1. Cs₂Cu₃TiF₁₂ (No. 14): r²SCAN shifted to the HSE06 gap index of refraction for 589 nm light polarized perpendicular to the bc-plane 1.49, refractive index nc at 589 nm 1.55, refractive index along the b axis at 589 nm 1.55
2. Rb₃La₂NpTe₆ (No. 12): r²SCAN+rVV10 shifted to the HSE06 gap index of refraction at 589 nm for light polarized perpendicular to the ab-plane 2.42, refractive index along the b axis at 589 nm 2.66, index of refraction for a-polarized light (589 nm) 2.78
3. AgIrS₂ (No. 194): r²SCAN shifted to the HSE06 gap n⊥c (λ = 589 nm) 3.52, refractive index nc at 589 nm 4.19
4. CuAlSnSe₄ (No. 82): r²SCAN+rVV10 shifted to the HSE06 gap n⊥c (λ = 589 nm) 3.30, refractive index nc at 589 nm 3.38
5. GaTiV3Se8 (R3m): r²SCAN shifted to the HSE06 gap n⊥c (λ = 589 nm) 3.17, refractive index nc at 589 nm 4.29
6. Fe₂Cl₃F (No. 12): r²SCAN+U+rVV10 shifted to the HSE06 gap n (λ = 589 nm, E nearly ⊥ bc) 1.75, refractive index along the b axis at 589 nm 1.79, refractive index (589 nm, 10° from c) 1.81
7. Li₃Cr₂PuSe₆ (No. 12): r²SCAN shifted to the HSE06 gap index of refraction at 589 nm for light polarized perpendicular to the ab-plane 2.76, index of refraction for a-polarized light (589 nm) 3.03, refractive index along the b axis at 589 nm 3.25
8. Rb3Nd2AcS6 (C2/m): r²SCAN+rVV10 shifted to the HSE06 gap index of refraction at 589 nm for light polarized perpendicular to the ab-plane 2.14, refractive index along the b axis at 589 nm 2.26, index of refraction for a-polarized light (589 nm) 2.26
9. Li₃PaO₄ (No. 139): r²SCAN shifted to the HSE06 gap n⊥c (λ = 589 nm) 1.89, refractive index nc at 589 nm 1.98
10. CsAgCeBr6 (P-31c): r²SCAN+rVV10 shifted to the HSE06 gap n⊥c (λ = 589 nm) 3.11, refractive index nc at 589 nm 2.14
11. Na₄P₂Se₆ (No. 12): r²SCAN+rVV10 shifted to the HSE06 gap index of refraction at 589 nm for light polarized perpendicular to the ab-plane 2.19, index of refraction for a-polarized light (589 nm) 2.37, refractive index along the b axis at 589 nm 2.45
12. NaSm₂US₆ (No. 146): r²SCAN+rVV10 shifted to the HSE06 gap n⊥c (λ = 589 nm) 2.44, refractive index nc at 589 nm 2.42
13. MgSO₄·11H₂O (No. 2): r²SCAN+rVV10 shifted to the HSE06 gap principal refractive index at 589 nm (38° from b) 1.43, principal refractive index at 589 nm (3° from a) 1.45, refractive index (589 nm, 23° from c) 1.45
14. C₁₀H₁₂Cu₂N₁₀O₂ (No. 14): r²SCAN+rVV10 shifted to the HSE06 gap n (λ = 589 nm, E nearly ⊥ bc) 1.63, refractive index along the b axis at 589 nm 1.70, refractive index (589 nm, 6° from c) 1.98
15. strontium titanium oxide (No. 99): r²SCAN shifted to the HSE06 gap n⊥c (λ = 589 nm) 2.30, refractive index nc at 589 nm 2.29 [expt.: SrTiO3 (Pm-3m): refractive index = 2.4028 (at 600 nm); SrTiO3 (cubic, Pm-3m): refractive index = 2.4082 (at 589 nm)]
16. Ca11InSb9 (Iba2): r²SCAN+rVV10 shifted to the HSE06 gap index of refraction for a-polarized light (589 nm) 4.39, refractive index along the b axis at 589 nm 5.30, refractive index nc at 589 nm 4.43